| Formula | Space group | Case | Functional | Remark | Result |
|---|---|---|---|---|---|
| Cd₄Zn₂Se₅Te | P3m1, trigonal | - | Stillinger-Weber (force field) | - | B0 57 GPa |
| Hf4MnRh3 | P4/mmm | +1.6% uniaxial strain along [110] | hybrid DFT (HSE06) | - | electronic DOS in a window of about ±0.2 eV centered on the Fermi energy 0.404 states/eV per atom; E_strained − E_unstrained 2.582 meV per atom; σ_uniaxial (tensile > 0) 3.031 GPa |
| YbH₄As₂ | I4₁/amd, tetragonal | - | SCAN | doubtful: it includes the strain energy of another functional's geometry | enthalpy of formation -0.26 eV per atom |
| AgF₂H | R3̄m, rhombohedral | - | DFT-PBEsol | - | calculated minimum direct energy gap 1.407 eV |